V5Mn6Ge [No. 65] by r2SCAN => ρλ figure of merit along the worst transport axis 21.9 ×10⁻¹⁶ Ω m², spin polarization P of the electric current 94 %
Sr2Ir4InSn3 [No. 115] by r2SCAN => real part of the dielectric constant at a wavelength of 633 nm -3.7, imaginary part of the dielectric function at 633 nm 17
Cu(BF4)2 [No. 12] by r²SCAN+U+rVV10 => cell volume per atom 11 Å^3/atom
Ti2ZnN [No. 166] by r2SCAN (remark: metallic, and in good metals electrons carry most of the heat) => electronic heat conductivity λ_e at 300 K by the Wiedemann–Franz–Lorenz law 22 W/(m K), B/G 1.70, longitudinal elastic wave velocity (v_l) 6.92 km s⁻¹, transverse sound velocity 3.97 km s⁻¹, average sound velocity 4.41 km s⁻¹, Debye temperature 559 K, glass limit of κ_lat 1.5 W/(m K)